Calculated properties

With PBE, we obtain for Hf5NbC6 (C2/m) a unit cell dimension a of 5.652 Å, a b of 9.793 Å, a lattice parameter c of 5.654 Å, a density of 11.90 g/cm3, an average nearest-neighbor distance of 2.291 Å and a β angle of the conventional unit cell of 109.5 deg.
Calculations on In6As5P (Cm) with PBE yield a unit cell dimension a of 7.529 Å, a b of 13.04 Å, a lattice parameter c of 7.531 Å, a density of 5.213 g/cm3, an average nearest-neighbor distance of 2.640 Å and a β angle of the conventional unit cell of 109.5 deg.
With PBEsol, we obtain for LaYNb2O8 (C2) a unit cell dimension a of 7.112 Å, a b of 11.15 Å, a lattice parameter c of 5.107 Å and a β angle of the conventional unit cell of 130.6 deg.
Calculations on an antimony dopant on a tellurium site in zinc-blende CdTe (1 in 16) with PBE yield a unit cell dimension a of 6.613 Å, an avg. dopant–NN distance (4 neighbors) of 2.787 Å and a relative variation of the volume per atom of -0.232 %.
Calculations on Ni substituting for Co (next to 4 Co, 4 Rh and 4 Ti) in Ti2Rh3Co3 (P-4m2) (8.33% Ni) with PBE yield a unit cell dimension a of 3.720 Å, a lattice parameter c of 7.481 Å, an avg. dopant–NN distance (12 neighbors) of 2.612 Å and a relative variation of the volume per atom of 0.136 %.
Calculations on Sr substituting for La in Ba2LaNbO6 (C2/m) (1 in 4) with PBEsol yield a unit cell dimension a of 10.42 Å, a b of 6.039 Å, a lattice parameter c of 6.133 Å, an avg. dopant–NN distance (6 neighbors) of 2.422 Å and a relative variation of the volume per atom of 0.172 %.
Calculations on a thin (11-20)-oriented layer of Si3C (about 8 Å thick) with PBEsol yield a unit cell dimension a of 5.727 Å, a b of 6.290 Å, an average nearest-neighbor distance of 1.995 Å and a height difference Δz between the highest and lowest atoms of 7.999 Å.
With r2SCAN, we obtain for an arsenic dopant on an oxygen site (next to 3 Cd and 1 Zn) in CdZn2O3 (P63mc) (1 in 18) a unit cell dimension a of 3.341 Å, a lattice parameter c of 16.99 Å, an avg. dopant–NN distance (4 neighbors) of 2.499 Å and a relative variation of the volume per atom of 2.964 %.
Calculations on a chlorine dopant on a tellurium site (site 2 of 3) in Hf3SSe2Te3 (P3m1) (8.33% Cl) with r2SCAN+D3(BJ) yield a unit cell dimension a of 3.807 Å, a lattice parameter c of 19.36 Å, an avg. dopant–NN distance (3 neighbors) of 2.643 Å and a relative variation of the volume per atom of -0.963 %.
With r2SCAN, we obtain for Zr substituting for Li in LiGa3 (Pm-3m) (1 in 8) a unit cell dimension a of 4.010 Å, an avg. dopant–NN distance (12 neighbors) of 2.903 Å and a relative variation of the volume per atom of 0.537 %.
Calculations on SnPtS3Se (P3m1) (under -0.8% of biaxial strain in the (0001) plane (on the ordered crystal's own axes)) with PBE+D3(BJ) yield a unit cell dimension a of 3.618 Å and a lattice parameter c of 11.13 Å.
With r2SCAN, we obtain for a strontium dopant on a cesium site (7-fold site) in Cs2SnSe3 (C2/m) (8.33% Sr) a unit cell dimension a of 14.77 Å, a b of 7.525 Å, a lattice parameter c of 10.68 Å, an avg. dopant–NN distance (7 neighbors) of 3.424 Å and a relative variation of the volume per atom of -2.176 %.